Computed values

Calculations on W replacing Cu at the coincident-site interface formed by Al-terminated θ-CuAl2(001) and Ta-terminated WC-type TaN(0001) (solute in place of Cu, 3.0 Å away from the interface plane, areal density one solute per 1.08 nm², 3:15 cell matching, rotation angle 15°, TaN in-plane strains of 0.1% and -3.7%) with DFT (r2SCAN) (remark: not checked against measurements; an idealized interface, with no sites tried inside the TaN) yield an E_seg relative to a substitutional site in bulk CuAl2 (negative if bound) of -0.02 eV.

With r2SCAN on HSE06 geometries, we obtain for B on Si's site next to Y on Hf's site in HfSiO4 (space group I41/amd) (charge -1, spin 1/2, about Cs symmetry, nucleus: O with 1 B at 1.49 Å and 2 Hf at 2.21 to 2.45 Å, 2.04 Å from the atom with the most spin) (remark: in a test radical the isotropic part was over 25% off the all-electron value) an isotropic ¹⁷O HFCC of -86.6 MHz and a uniaxial hyperfine constant b of the oxygen-17 nucleus (A∥ = a + 2b) of -75.4 MHz.

Calculations on Ni on W's site beside a vacancy of Se in free-standing monolayer 2H-WSe2 with hybrid DFT (HSE06) (remark: not checked against measurements) yield a pairing energy (neutral pair from neutral constituents, isolated defects minus complex) of 1.65 eV.

With r2SCAN-D4/SMD//B3LYP-D4, we obtain for the aqueous cleavage of the Si-N bond of SiCl(OH)2-NHSiH3 (a cluster model of nitride with leftover Cl) by HF with H3PO4 (3 more waters included explicitly, 1 mol dm⁻³ etchant with its components already associated, proceeds associatively) (remark: this method missed its lab check; ωB97M-V's Si-N barriers are far below those from measured etch rates) an activation free energy at 25 °C (largest rise from the reactants or any earlier minimum) of 46.1 kJ mol⁻¹ and a log10 of the per-bond transition state theory rate in s⁻¹ at 25 °C with 1 M preformed etchant complex of 4.7.

Calculations on wurtzite AlN with Zr on 6.25% of the cation sites and compensating vacancies on 2.08% of the cation sites ((0001) film at +2% biaxial strain, one quasi-random Al44Zr3N48 cell, uniform polarization reversal through the layered hexagonal structure) with DFT (r2SCAN) (remark: the same calculation in r2SCAN+rVV10 missed its lab check; real films switch at far lower fields) yield a forward intrinsic coercive field (maximum-slope estimate from the switching path) of 22.7 MV/cm and an intrinsic Ec from the steepest slope of the path (backward) of 22.7 MV/cm.

Calculations on gaseous Ti(OEt)3 (name: triethoxotitanium) with G0W0@ωB97X-D3(BJ)//ωB97X-D3(BJ) (remark: not checked against measurements) yield a BE of occupied level 7 (levels counted from the highest, degeneracies grouped) of 14.2 eV, a BE of occupied level 8 (levels counted from the highest, degeneracies grouped) of 14.4 eV, a BE of occupied level 9 (levels counted from the highest, degeneracies grouped) of 15.4 eV, a BE of occupied level 10 (levels counted from the highest, degeneracies grouped) of 15.6 eV, a BE of occupied level 11 (levels counted from the highest, degeneracies grouped) of 15.8 eV and a BE of occupied level 12 (levels counted from the highest, degeneracies grouped) of 15.9 eV.

Calculations on La incorporated on the Pb sublattice (LaPb) in rock salt lead selenide (atoms exchanged with reservoirs of the pure elements) with r2SCAN+rVV10 with HSE06 band edges (remark: not checked against measurements) yield a defect formation energy E^f for a mid-gap Fermi level of -4.04 eV and a most stable charge state with the Fermi level at midgap of 1 e.

With DD-RSH-CAM, we obtain for Br incorporated on the O sublattice (BrO) in cubic scandium oxide (remark: a further charge may be stable; the carriers may be the host's own; a charge may not be stable; this method missed its lab check) a q_max (stable charge states) of 5 e.

Calculations on SiMe2(NMe2)2 adsorbed on θ-TaN(0001), with a full layer of NH in the places of the next N (coverage 1.12 per nm², intact) with vdW-DF2 (remark: not checked against measurements; an idealized termination) yield an E_slab+ads − E_slab − E_ads,free of -0.59 eV.

With hybrid DFT (HSE06), we obtain for Ga incorporated on the Al sublattice neighboring Zr incorporated on the Al sublattice (GaAl–ZrAl) in alpha-alumina (charge 0, spin 1/2, about C1 symmetry, nucleus: O with 2 Al at 1.82 to 1.86 Å, 1 Ga at 2.07 Å and 1 Zr at 2.19 Å, 2.19 Å from the atom with the most spin) (remark: this charge is never the stable one) an isotropic ¹⁷O HFCC of -7.45 MHz, a uniaxial hyperfine constant b of the oxygen-17 nucleus (A∥ = a + 2b) of -3.71 MHz, a ¹⁷O CQ of 2.91 MHz, a η of 0.82, a local spin population from Voronoi analysis of 0.042 electrons and a l = 0 projected spin population in the atom's PAW sphere of 0.001 electrons.

Calculations on the reaction O-H* + Sn(OMe)4 → O-Sn(OMe)3* + MeOH (first ligand exchange) on hydroxylated rutile SnO2(110) with 4.7 terminal OH and 4.7 bridging OH per nm² (surface cell area 1.29 nm²) with ωB97M-V//r2SCAN+rVV10 (remark: not checked against measurements; other bonds change too; sensitive to the slab's thickness) yield an adsorption energy before reaction, E(adsorbed) − E(separated) of -1.93 eV, a reaction energy from separated reactants to separated products of -0.88 eV, a ΔE_rxn from the separated reactants to the adsorbed products, prior to desorption of -1.50 eV and a desorption energy of the gaseous product of 0.62 eV.

With rev-vdW-DF2, we obtain for CH3-covered Ir(100) (1.19 nm² surface supercell) a Φ(θ = 0.8 nm⁻²) of 5.61 eV, an average Bader charge per adsorbate at a coverage of 0.8 nm⁻² of -0.09 e, a Φ(θ = 3.4 nm⁻²) of 5.20 eV, an average Bader charge per adsorbate at a coverage of 3.4 nm⁻² of -0.11 e, a Φ(θ = 5.0 nm⁻²) of 5.02 eV and an average Bader charge per adsorbate at a coverage of 5.0 nm⁻² of -0.13 e.

Calculations on an O atom (neighbours Ga at 1.86 Å (which has 4 O), Ga at 1.94 Å (5 O), Zn at 2.05 Å (5 O), In at 2.36 Å (6 O); 2.26 Å from the defect) at an O vacancy (charge +2; the missing O was bonded to 1 In, 2 Ga and 1 Zn; nearest metals In at 2.3 Å, Ga at 2.3 Å, Ga at 2.4 Å, Zn at 2.9 Å and Ga at 3.0 Å) in amorphous indium gallium zinc oxide with an atomic ratio of In:Ga:Zn = 3:2:1 (broadening width 1 eV, energies corrected to reproduce the experimental peak in ZnO) with r2SCAN with a full core hole (remark: such values missed their lab check; a learned potential made the glass) yield a photon energy at which the O K-edge absorption cross section first reaches 0.25 Mb of 532.35 eV, a centre of gravity of the oxygen K-edge X-ray absorption spectrum over 528–548 eV of 538.82 eV, an O K-edge NEXAFS peak position (1st of 3) of 535.0 eV, an O K-edge XAS peak position (peak 2 of 3) of 537.7 eV and an oxygen K-edge NEXAFS peak position (3rd peak out of 3) of 539.8 eV.

With ωB97M-V/C-PCM//B3LYP-D4 with no outer waters and a literature proton hydration energy, we obtain for the reaction [Ca(NO3)(H2O)6]⁺(aq) ⇌ [Ca(NO3)(OH)(H2O)5](aq) + H⁺(aq) (ligand, in any protonation state: nitrate) (remark: the same calculation in ωB97M-V/SMD missed its lab check) a −log Ka at 25 °C of 15.3.

With LC-ωPBE-D3(BJ)/SMD//B3LYP-D4, we obtain for the aqueous cleavage of the Si-N bond of SiF3-NHSiH3 (a cluster model of silicon nitride) by H3PO4 (4 further explicit waters, etchant at 1 mol/L, associative path) (remark: this method missed its lab check) a free energy of the Si–O bond-forming transition state TS1 relative to the isolated reactants at 25 °C of 22.9 kJ mol⁻¹, a ΔG for forming the first intermediate, an adduct, from the separate reactants at 25 °C of -5.3 kJ mol⁻¹, a G_rel of the 2nd TS (H transfer, 25 °C, reference: reactants at infinite separation) of 12.9 kJ mol⁻¹, a second-intermediate free energy referenced to the free reactants (adduct, 25 °C) of -12.7 kJ mol⁻¹, a Gibbs free energy of TS3 (Si-O bond formation) relative to the separated reactants at 25 °C of 6.8 kJ mol⁻¹ and a free energy of adduct intermediate IM3 with respect to the isolated reactants at 25 °C of -46.3 kJ mol⁻¹.

Calculations on the oxidative addition reaction Rh(Me-amd)(CO)(g) + CH4(g) → RhH(Me-amd)(CH3)(CO)(g) (Me-amd: N,N'-dimethylacetamidinate) with transition-state theory with Eckart tunneling on r2SCAN-D4//ωB97X-D3(BJ) (remark: the same calculation in ωB97M-V missed its lab check on rates; overstated, as the saddle lies below the reactants; may be far slower at low pressure) yield a log10 of the high-pressure-limit rate constant (cm³ molecule⁻¹ s⁻¹) at 100 °C of -9.4, a log10 of the high-pressure-limit rate constant (cm³ molecule⁻¹ s⁻¹) at 200 °C of -9.8, a log10 of the high-pressure-limit rate constant (cm³ molecule⁻¹ s⁻¹) at 300 °C of -10.3 and a log10 of the high-pressure-limit rate constant (cm³ molecule⁻¹ s⁻¹) at 400 °C of -10.6.

Calculations on Hf incorporated on the Zr sublattice neighboring Ti incorporated on the Zr sublattice (HfZr–TiZr) in monoclinic zirconia (charge -1, spin 1/2, about C1 symmetry, nucleus: O with 1 Ti at 2.03 Å and 2 Zr at 2.04 to 2.11 Å, 2.03 Å from the atom with the most spin) with PBEsol on HSE06 geometries yield an isotropic ¹⁷O HFCC of 4.88 MHz, a uniaxial hyperfine constant b of the oxygen-17 nucleus (A∥ = a + 2b) of -1.54 MHz, a ¹⁷O CQ of -1.15 MHz and a local spin population from Voronoi analysis of 0.013 electrons.

With hybrid DFT (HSE06), we obtain for C on O's site next to La on Zr's site in HfZrO4 (space group Pc) (polar orthorhombic phase, Hf and Zr in alternate (001) planes, charge 0, spin 1/2, on the O site with 1 Hf and 2 Zr at a mean 2.11 Å, about C1 symmetry, nucleus: La with 7 O at 2.33 to 2.97 Å and 1 C at 2.53 Å, part of the defect, 2.53 Å from the atom with the most spin) (remark: the isotropic part lacks core polarization) an isotropic part of the ¹³⁹La hyperfine tensor of -36.0 MHz and an anisotropic ¹³⁹La hyperfine coupling constant b (A∥ = a + 2b) of 7.26 MHz.

Calculations on the reaction Co(iPr-amd)2(g) → Co(s) + 15/2 C(s) + 2 N2(g) + 17/2 CH4(g) (iPr-amd: N,N'-diisopropylacetamidinate) with rev-vdW-DF2 (remark: this method missed its lab check, putting depositions too far uphill) yield a reaction energy (electronic) of -4.50 eV, a free energy of reaction, ΔGr, at 200 °C and a partial pressure of 1 bar for each gas of -11.55 eV, a free energy of reaction, ΔGr, at 300 °C and a partial pressure of 1 bar for each gas of -12.83 eV and a free energy of reaction, ΔGr, at 400 °C and a partial pressure of 1 bar for each gas of -14.09 eV.

Calculations on an O atom (bonded to 3 In; to 4 In without the defect; 3.72 Å from the defect) at interstitial H (charge -1; as H on metal; nearest metals In at 1.8 Å, In at 2.3 Å, In at 2.4 Å, In at 3.6 Å and In at 3.7 Å) in amorphous In-Zn oxide (In:Zn = 5:1) with DFT (r2SCAN) (remark: not checked against measurements; a learned potential made the glass; usually not the lowest form at this charge; includes a lasting rearrangement of the glass; without the cell's charged background, about 0.2 eV higher per unit of positive charge; with the core hole its sign may differ) yield a ΔEB(O 1s, initial state) with respect to the pristine-film O average of 0.25 eV and a defect-induced initial-state shift in the O 1s binding energy of the same atom of -0.23 eV.

With DD-RSH-CAM, we obtain for Au on Ge's site in Ge4SeS3 (space group P-1) (an ordered alloy, on the 2i site with 2 S + 1 Se neighbours at a mean 2.48 Å) a shortest Au–S bond length, q = +1 of 2.38 Å, an off-center distance of the Au dopant, charge state +1 of 0.86 Å, a shortest Au–S bond length, q = 0 of 2.35 Å, an off-center distance of the Au dopant, charge state 0 of 0.88 Å, a shortest Au–S bond length, q = -1 of 2.32 Å and an off-center distance of the Au dopant, charge state -1 of 1.03 Å.

Calculations on one Al adatom on strained Cu(111) (εxx = εyy = +3%) with r2SCAN+rVV10 yield a d_min(adatom–Cu) at the lowest-energy adsorption site of 2.40 Å, a Δz from the clean surface's topmost atom, at the most stable binding site of 1.83 Å, a Bader charge at the lowest-energy site of 0.86 e, an adatom spin moment magnitude (Hirshfeld) at the preferred adsorption site of 0.00 μB and a hcp versus fcc hollow energy difference, hcp minus fcc of 0.015 eV.

Calculations on a C atom (bonded to H and 2 C; one of 5 alike) of intact adsorbed aniline on bare Si0.5Ge0.5(100), with buckled dimers (p(2×2)) (coverage 0.82 per nm²) with HSE06 ΔSCF on r2SCAN+rVV10 geometries (remark: one random arrangement of the alloy; less sure, as electrons probably drifted into a level that the hole pulls down) yield a binding energy Eb of the carbon 1s level with respect to the vacuum level of the surface without adsorbates (calibrated to one measured line) of 290.13 eV.

Calculations on the reaction S(g) → S(surface) on S-adsorbed Ge(100) (θ = 12.5 S/nm², clean starting surface: p(2×2), buckled dimers) (surface unit cell of 1.28 nm²) with rev-vdW-DF2//r2SCAN+rVV10 (remark: r2SCAN+rVV10 missed its lab check on metals; a rebuilt layer, which a real surface needn't reach) yield an average ΔE of reaction over the coverage range from zero to the present coverage of -3.91 eV.

Calculations on an anatase cell of 12 TiO2 units with 4 of its Ti sites occupied by P and 1 left vacant (lowest-energy config. found, stress σ = 0, s.g. P1, ideal anatase axes a ≤ b) with r2SCAN+rVV10 (remark: not checked against measurements; the anatase cell is partly reconstructed; includes local shifts around the defects) yield an average polar shift of Ti in the a direction of 0.010 Å, a site-averaged Ti polar displacement δb of 0.075 Å, an average polar shift of Ti in the c direction of 0.021 Å and an ionic polarization P_ion (nominal charges) of 14.9 μC/cm2.

With RPBE//rev-vdW-DF2, we obtain for SiCl3OC(CH3)(CHC(CH3)(O)) adsorbed on Ni/Si-terminated NiSi(010) (axes b < a < c) (remark: the same calculation in rev-vdW-DF2 missed its lab check; a lower, chelated state may have been missed; may include a sideways shift of the top layer, which this method favours) a chemisorption or physisorption energy (negative if bound) of -0.35 eV and a formation energy relative to CH4(g), H2O(g), SiH4(g), HCl(g) and H2(g) of 3.70 eV.

With r2SCAN+rVV10, we obtain for a surface Ti atom (bonded to 5 O, and to O of the adsorbate; 0.9 Å below the adsorbate-free surface's top heavy atom; one of 2 alike) beside intact adsorbed acetylacetone (enol) on bare anatase TiO2(101) (coverage 0.86 per nm²) a length of the shortest titanium–oxygen bond of 1.79 Å, a Ti-O bond length (max) of 2.04 Å and a Ti(surface)-O(adsorbate) bond distance of 2.64 Å.

With r2SCAN ΔSCF on r2SCAN+rVV10 geometries, we obtain for a C atom (in C9H21O3Ti; bonded to 3 H and C; one of 6 alike) of the adsorbed product of the step O-H* + Ti(OiPr)4 → O-Ti(OiPr)3* + iPrOH on hydroxylated wurtzite ZnO(10-10), with 3.0 terminal OH, 3.0 bridging OH and 3.0 H2O per nm² (coverage 0.75 per nm²) (remark: its lab check passed, but had no case like this; the product may have lower forms) a binding energy Eb of the carbon 1s level with respect to the vacuum level of the surface without adsorbates (calibrated to one measured line) of 289.60 eV.

With DFT (r2SCAN), we obtain for an O atom (bonded to 3 In and 1 Ga; 3.51 Å from the defect) at interstitial H (charge +1; as a hydroxyl; nearest metals In at 2.5 Å, In at 2.5 Å, In at 2.6 Å, In at 2.9 Å and Ga at 3.0 Å) in a-In-Ga-O (cation ratio In:Ga = 2:1) (remark: such values missed their lab check; a learned potential made the glass) a ¹⁷O C_Q of 3.49 MHz and a quadrupole asymmetry parameter η of 0.61.

Calculations on a substitutional Au dopant neighboring a substitutional Se dopant (AuSi–SeSi) in Si (silicon) (spin magnetic moments of 2 and 1 μB in charge states +1 and 0, respectively) with HISS (remark: the spin is unsure; such values missed their lab check) yield a vertical photoluminescence energy for electron capture at charge +1 of 0.57 eV, a vertical photoionization energy for electron emission from charge state 0 of 0.92 eV, a vertical PL energy, valence band hole captured by the defect at q = 0 of 0.50 eV and a vertical photoionization energy for hole emission from charge state +1 of 0.85 eV.

With HSE06 on r2SCAN geometries, we obtain for an O atom (bonded to 3 Ga; 2.67 Å from the defect) (the lower in coupling of 2 such) at an O vacancy holding two H (charge 0; as two H on metals; the missing O was bonded to 3 Ga; nearest metals Ga at 1.8 Å, Ga at 1.9 Å, Ga at 2.0 Å, Ga at 2.8 Å and Ga at 3.2 Å) in amorphous Ga2O3 (remark: such values missed their lab check; a learned potential made the glass) a ¹⁷O C_Q of 5.00 MHz.

With CCSD(T) with measured sublimation enthalpies and rev-vdW-DF2's formation energy of the solid, we obtain for the reaction W(C6H6)2(g) + 5 SiH2I2(g) → WSi2(s) + 3 SiI2(g) + 6 C2H2(g) + 3 H2(g) + 4 HI(g) a ΔH(298 K) of reaction of 15.64 eV.